Q: What does r2SCAN+rVV10 give for AlBN2 [No. 6] ((100) plane strained biaxially by -0.75%)?
A: The energy relative to the unstrained cell is 1.244 meV/atom and the mean in-plane stress, positive in tension is -2.497 GPa.

Q: What does SevenNet-0+D3(BJ) (machine-learned potential) give for K2SrSnTe4 [No. 121] (-0.75% strain applied along the [100] axis)?
A: The energy relative to the unstrained cell is 0.157 meV/atom and the uniaxial stress, positive in tension is -0.198 GPa.

Q: What does DFT (PBEsol) give for BaYF5 [P4/mmm] (-0.75% biaxial strain in the (001) plane)?
A: The energy relative to the unstrained cell is 0.976 meV/atom and the mean in-plane stress, positive in tension is -1.528 GPa.

Task: estimate the DFT-LDA result for vulcanite copper(II) telluride ((001) plane strained biaxially by +4.5%) (remark: doubtful).
Answer: energy relative to the unstrained cell 21.05 meV/atom

Task: estimate the PET-OMat-S (machine-learned potential) result for MgMnCo2 [P4/mmm] (-2.25% biaxial strain in the (001) plane).
Answer: energy relative to the unstrained cell 9.174 meV/atom and mean in-plane stress, positive in tension -4.776 GPa

Task: estimate the MACE-MPA-0 (machine-learned potential) result for gamma-trisilicon tetranitride ((111) plane strained biaxially by +1%).
Answer: energy relative to the unstrained cell 4.538 meV/atom and mean in-plane stress, positive in tension 8.406 GPa

Task: estimate the DFT-LDA result for ordered MgS0.5Se0.5 [No. 115] (uniaxial ε_[001] = +2.4%, ε_⊥ = 0).
Answer: energy relative to the unstrained cell 2.725 meV/atom and uniaxial stress, positive in tension 1.597 GPa

Task: estimate the DFT (PBEsol) result for GaAlP2 [I-42d] (+1.5% biaxial strain in the (001) plane).
Answer: energy relative to the unstrained cell 3.508 meV/atom and mean in-plane stress, positive in tension 1.904 GPa

Q: What does PET-OMat-S (machine-learned potential) give for WC-type tantalum monocarbide (+2.25% shear, axes [11-20] and [1-100])?
A: The energy relative to the unstrained cell is 2.580 meV/atom and the shear stress is 3.271 GPa.

Task: estimate the DFT (r2SCAN) result for MgZn3S2Te2 [No. 5] (+1.6% strain applied along the [100] axis).
Answer: energy relative to the unstrained cell 1.120 meV/atom and uniaxial stress, positive in tension 0.918 GPa

Q: What does DFT (PBEsol) give for ordered Hg0.25Mg0.75Te [No. 38] (+1% strain applied along the [001] axis)?
A: The energy relative to the unstrained cell is 0.212 meV/atom and the uniaxial stress, positive in tension is 0.206 GPa.

Q: What does PET-MAD-S 1.6 (machine-learned potential) give for GaAl2BN4 [No. 82] ((001) plane strained biaxially by -2%)?
A: The energy relative to the unstrained cell is 8.856 meV/atom and the mean in-plane stress, positive in tension is -7.834 GPa.